Au2 cluster adsorbed on clean InP(110) (lowest heaped or upright form) was studied in r2SCAN+rVV10, where its r$_{min}$(Au-Au) within the cluster equals 2.50 Å, its shortest adsorbate–P(surface) distance equals 2.32 Å, its overall charge state of the cluster from Bader charge analysis equals -0.36 e, its Hirshfeld net spin population N↑ − N↓ of the cluster equals 0.0 Bohr magnetons and its binding energy of the cluster to the surface, relative to the free cluster in the same frozen geometry (positive if bound) equals 2.17 eV.